Computed values

Formula & Case & Method & Remark & Transition-state Bader charge of the reacting Hf atom [e] & Transition-state Bader charge of the reacting O atom [e] & Transition-state Bader charge of the reacting S atom [e] & Transition-state Bader charge of the reacting H atom [e] \\
\hline
amorphous HfO$_{2}$ with 6.7 OH/nm² & reaction EtSH → SEt* + H* (by S-H scission; EtSH = ethanethiol), supercell area of 1.19 nm² & r2SCAN+rVV10 & one patch of a glass that a learned potential made; other bonds change too & 2.68 & -1.27 & -0.47 & 0.42 \\